rev-vdW-DF2 gives PbWS3Se (P3m1) a volume of 22 Å³ per atom.

PET-OMat-S (machine-learned potential) predicts that monoclinic In₃Sc₂BN₆ (Cm) has a volume of 14 Å³ per atom.